Calculated properties

According to DFT (PBE), ZrSiC2 (Cm) has an average volume per atom of 12.3 Å³/atom.